DFT results

We ran PET-OMAD-S (machine-learned potential) on GaAlNP (P-6m2, hexagonal) and found that its formation energy per atom is 0.0 eV atom⁻¹. We ran r²SCAN on Cs2S3 (Cmc21, orthorhombic) and found that its formation energy per atom is -1.0 eV atom⁻¹. When MgTe (P63/mmc) is calculated with LDA, the formation energy per atom is -0.8 eV atom⁻¹. In the lab, MgTe (phase not stated) shows a formation enthalpy of -209.3 kJ/mol (298.15 K). When RuNi2Cu2 (I4/mmm, tetragonal) is calculated with PBEsol, the formation energy per atom is 0.2 eV atom⁻¹.